DFT results

- the reaction Ni(CH2CHCH2)(Cp)* → Ni(cyclo[CCHCHCHCH])(CH2CHCH2)* + H* on Ni/Si-terminated NiSi(111) precovered with 2.6 H per nm², 1.16 nm² cell: r²SCAN+rVV10//rev-vdW-DF2 (remark: the same calculation in rev-vdW-DF2 missed its lab check on clean surfaces' barriers; the layer rearranges into a higher form than its reference, and a lower one may exist) E_TS − E_IS, with the adsorbed reactant as initial state 0.96 eV, E_TS(covered) − E_TS(clean), both relative to the gas phase 0.59 eV
- isolated Co adatom on clean m-WO3(001), unreacted adsorbed state: DFT (PBEsol) (remark: the same calculation in r2SCAN+rVV10 missed its lab check; may include a change of the surface itself; an atom lies within the surface) E_b = E_slab + E_atom − E_slab+atom 4.44 eV